Calculations on AlGa3P4 in P-43m with HSE06 hybrid DFT (remark: doubtful: it includes the strain energy of another functional's geometry) yield an enthalpy of mixing ΔH_mix from the F-43m end members AlP and GaP of 1.834 meV/atom.